First-principles data

- monoclinic InGaZnO4 (IGZO) (P2/m, #10), In vacancy defect (Vac_In), ordered alloy: HSE06 hybrid DFT magnetic moment (q = -2) 1 μ_B, magnetic moment (q = -3) 0 μ_B
- monoclinic Pb(OH)Cl (lead hydroxide chloride) (C2/m, #12), C substituting for O (C_O): r2SCAN+rVV10 with HSE06 band edges number of unpaired spins in charge state +4 0.00, number of unpaired spins in charge state +3 1, number of unpaired spins in charge state +2 0.00, number of unpaired spins in charge state +1 1, number of unpaired spins in charge state 0 0.00, number of unpaired spins in charge state -1 1
- cubic CaIn2O4 (calcium indate) (Fd-3m, #227), Ni substituting for In (Ni_In): r2SCAN with HSE06 band edges ZPL (h⁺ capture at q = 0) 1.84 eV, reorganisation energy λ for hole capture by a centre of charge 0 0.97 eV, ⟨ħω⟩ (h⁺ capture, initial q = 0) 48 meV, Huang–Rhys factor (lower bound) for hole capture in the 0 charge state 20.1, classical barrier for nonradiative hole capture in charge state 0 0.20 eV, free-to-bound emission peak (radiative hole capture, initial q = 0) 0.87 eV
- cubic potassium antimonide, Se substituting for Sb (Se_Sb), defect formation energy minimized over growth conditions: r2SCAN+rVV10 with HSE06 band edges formation energy in the +1 charge state with the Fermi level at the valence band maximum -0.52 eV, formation energy in the 0 charge state with the Fermi level at the valence band maximum 0.94 eV
- triclinic V3BiSr2O11 (P-1, #2): r2SCAN meta-GGA volume per atom 14.4 Å^3/atom
- tetragonal Cu2FeSnS4 (copper iron tin sulfide) (P-42m, #111): r2SCAN meta-GGA net magnetic moment μ 0.00 μ_B/atom
- rhombohedral LaIBrF (R3m, #160): HSE06 hybrid DFT calculated Eg (1L) 4.05 eV
- (100)-oriented orthorhombic Zn3Y surface (Pnma, #62), terminated by Zn over Zn: r2SCAN meta-GGA displacement of surface zinc atoms away from the middle of the slab -0.25 angstrom
- YAl3N4 (Cm), Mg on Y's site: r2SCAN with HSE06 band edges (remark: Its formation energy is below zero at every Fermi level, so either the crystal takes up this defect in bulk, or a competing phase that would limit it isn't listed) 300 K emission peak width (FWHM) for capture of a CBM electron by the 0 charge state 0.54 eV
- HgZnTe2 (P-4m2), (001) surface, ending in half a plane of Hg over Te, from the bulk band edges: r2SCAN+rVV10 electron affinity χ 4.39 eV
- Ca2LaSbO6 (P21/c), (010) surface, ending in O over O and O: r2SCAN meta-GGA filled surface-state level above Ev 0.29 eV, bulk CBM minus lowest unoccupied surface-state energy 0.85 eV, mean in-plane tensile surface stress 0.5 N/m
- monoclinic HfCu2Se3 (C2/m, #12), antisite Hf on the Cu sublattice (Hf_Cu), on the 4i (0.04, 0, 0.16) site: HSE06 hybrid DFT (remark: further charges may be stable) (3+/2+) level relative to the valence band maximum 0.51 eV, (3+/2+) level's depth below the conduction band minimum 0.76 eV, (2+/1+) level relative to the valence band maximum 0.74 eV, (2+/1+) level's depth below the conduction band minimum 0.53 eV
- (001)-oriented monoclinic W2La2Si2C surface (C2/m, #12), terminated by LaSi over W: r2SCAN meta-GGA workfunction 2.88 eV
- Sm3Au3Bi4 (I-43d), Zr on Sm's site: HSE06 hybrid DFT (remark: 4f levels left out) (1+/0) level relative to the valence band maximum 0.77 eV, (1+/0) level's depth below the conduction band minimum 0.00 eV
- orthorhombic Ga6Ba2O11 (Pnnm, #58), Sn substituting for Ga (Sn_Ga), Wyckoff position 2c at (0, 0.5, 0), growth conditions giving the defect its lowest formation energy: r2SCAN with HSE06 band edges formation energy in the +1 charge state with the Fermi level at the valence band maximum -2.87 eV, formation energy in the 0 charge state with the Fermi level at the valence band maximum 1.64 eV
- tetragonal STO (I4/mcm, #140), interstitial P (P_i) diffusion, q = +5: r2SCAN meta-GGA three-dimensional migration energy 2.43 eV